Crystal, Case, Functional, Remark, "Base-10 logarithm of the equilibrium fractional coverage of the intact adsorbate at 250 °C, without reactions"
amorphous SiO2 with 4.1×10¹⁴ OH/cm², "Mo(CO)6 adsorbed on a full inhibitor layer of methanesulfonic acid (bound by MeSO3H + OH* → CH3SO3* + H2O; 3.4 per nm²), surface cell area 1.45 nm², p = 10 Pa", transition-state theory on HSE06-D3(BJ)//r2SCAN+rVV10, not checked against measurements; one patch of a glass that a learned potential made; the slab has a lower form; with estimated vibrations, -6.9